Simulation summary

[PBEsol] In4Sb3Se (Pmm2): electronic DOS in a window of about ±0.2 eV centered on the Fermi energy = 0.455 states/eV per atom
[LDA] Ru₃Ir₂Co₂ (R3̄m): net spin moment = 0.4 μB per atom
[r2SCAN+D4] C4S6 (P21/c), at 3 GPa: atomic volume = 16 Å^3/atom
[PBEsol] CaMn2O3 (Cmmm), on the lattice of CaCu2O3: calculated band gap Eg = 0.0 eV
[PBEsol] Mg₄Au₈Al₃Si (Pm3̄m): atomic volume = 16 Å^3/atom
[AM05] In₂B₂As₃Sb (Fmm2): electronic DOS in a window of about ±0.2 eV centered on the Fermi energy = 0.053 states/eV per atom
[MACE-MPA-0 (machine-learned potential)] PtLi₇ (Fm3̄m) (remark: without LO-TO splitting): ω_max(Γ) = 419 cm^-1
[r2SCAN] Nb2CoAl4 (Cm), spins alternating (001) planes: density = 5.434 g cm⁻³, average nearest-neighbor distance = 2.611 Å
[HSE06] PtSc₂SnO₆ (R3): calculated band gap Eg = 0.0 eV
[r2SCAN] BiTaO₄ (Cmcm): density = 7.139 g cm⁻³, average nearest-neighbor distance = 1.929 Å, lattice parameter a = 6.242 Å, b = 9.144 Å, lattice parameter c = 7.399 Å, average Ta-site bond length (4 nearest neighbors) = 1.861 Å; vs measured: BiTaO4 (phase not stated): density = 9.149 g/cm³ (from XRD lattice parameters)
[revTPSS] Zn₆Se₅Te (P3̄m1): electronic DOS in a window of about ±0.4 eV centered on the Fermi energy = 0.188 states/eV per atom
[PBEsol] CrAu₂ (Pnma), at 3 gigapascals: longest center-to-vertex distance in the Au coordination polyhedron = 2.867 Å, volume change = -1.888 %